Crystal, Space group, Case, measured, Theory, Result
TiNb2Mo3, Amm2, "(010) surface, 6.8 Å film", -, DFT (r2SCAN), ⟨d_NN⟩ 2.700 Å; extent of the slab's atomic coordinates along the surface normal 4.645 Å; minimum atomic pair distance r_min 2.663 Å
GaInBSb₃, Imm2, -, -, PET-MAD-S 1.6 (machine-learned potential), bulk elastic modulus 58 GPa
Y₆P₅As, C2/m, -, -, GAM, calculated E_g 0.0 eV
Ru₂Ba₃NaO₉, P-3m1, -, -, rev-vdW-DF2, density of states within about 0.4 eV of the Fermi energy 0.625 states/eV per atom
InPd₆YGd, P3m1, -, -, DFT-PBEsol, "ΔE_mix vs. P-3m1 Gd₂Pd₆In and P-3m1 Y₂Pd₆In -0.140 meV atom⁻¹; isotropic Poisson ratio (VRH) 0.412; speed of sound (longitudinal, polycrystalline) 3.926 km s⁻¹; transverse acoustic velocity v_T in polycrystalline form 1.518 km s⁻¹; Debye temperature derived from elastic moduli 194.1 K"
Ir2ZnAl, P4/mmm, -, -, DFT-PBEsol, density of states within about 0.4 eV of the Fermi energy 0.358 states/eV per atom; Hill shear modulus 120.6 GPa; Young's modulus (Voigt–Reuss–Hill average) 310.9 GPa; single-crystal elastic constant C11 419.4 GPa; single-crystal elastic constant C12 136.5 GPa; single-crystal elastic constant C13 178.9 GPa
stannite-type SnHgCu₂Te₄, -, "Mg atom occupying a Hg lattice site (MgHg), sublattice concentration 1/4", -, HISS, calculated widest gap in the density of states around E_F 0.853 eV; calculated HOMO-LUMO gap 0.853 eV
Cu₂MgGeSe₄, I-42m, "(100) surface, film thickness 14.3 Å", -, BEEF-vdW, ionisation energy 6.1 eV
Cu₂C₃S₃, P-1, "Al atom occupying a C lattice site (AlC) (site 1 of 3), sublattice concentration 1/12", -, r²SCAN+SOC, density of states within about 0.4 eV of the Fermi energy 0.235 states/eV per atom
IrRu₅Nb₄, P-1, -, -, DFT (r2SCAN), length of lattice vector a 4.739 Å; cell length b 5.444 Å; lattice parameter c 6.573 Å
Bi3SbSe4Cl4, Cm, -, -, r²SCAN+D3(BJ), formation enthalpy -0.7 eV atom⁻¹
ilmenite-type ZnTiO3, R-3, "Pd substituting for Ti, 1 in 8", undoped ZnTiO3 (R-3): band gap 3.1 eV, DFT-PBEsol, calculated widest gap in the density of states around E_F 1.862 eV; calculated HOMO-LUMO gap 1.862 eV
AlGa₂Ca₄, R-3m, -, -, DFT (r2SCAN), cell volume per atom 28 Å³/atom
Fr8Pd4SbAs3, Imm2, -, -, DFT (r2SCAN), formation enthalpy -0.4 eV atom⁻¹
In₂NiY, Cmcm, "(001) surface, film thickness 7.3 Å", -, DFT (r2SCAN), calculated E_g 0.0 eV
AgAu₃La₂, Fmmm, "Hg atom occupying an Au lattice site (HgAu) (site 1 of 2), sublattice concentration 1/18", -, DFT (r2SCAN), density of states within about 0.4 eV of the Fermi energy 0.712 states/eV per atom